Computed values

Ge₃Si₇ (I4̄m2, no. 119), neutral vacancy on the silicon sublattice (VSi) (site 1 of 4), simulation box of 50 atoms / r2SCAN+rVV10 / calculated largest Eg near the Fermi energy: 0.227 eV / calculated ε(lowest unoccupied) − ε(highest occupied): 0.000 eV; vs experimental value: Si0.70Ge0.30 (alloy, amorphous): optical gap = 1.5 eV (film, hydrogenated amorphous alloy)
K₂Ag₂TiSe₄ (C222, no. 21), neutral titanium-on-silver antisite (TiAg) (site 2 of 2), simulation box of 36 atoms / HSE06 (remark: doubtful) / calculated largest Eg near the Fermi energy: 1.749 eV